## methylated amorphous SiO2 (a model of SiOCH), with 2.8 Si-CH3 and 1.4 OH per nm², reaction O-H* + Mo(NMe2)4 → O-Mo(NMe2)3* + HNMe2 (Mo(NMe2)4 = tetrakis(dimethylamido)molybdenum), 1.45 nm² cell
r²SCAN+rVV10 results
remark: this method missed its lab check on barriers; one patch of a glass that a learned potential made; the slab may have a lower form
activation energy from the adsorbed state: 0.10 eV
ΔETS (vs. separated reactants): -0.83 eV